Computed values

orthorhombic Ca₄N₂S (001) (space group Cmcm), CaS-terminated, with Ca beneath, from the bulk band edges; HSE06; electron affinity: 1.24 eV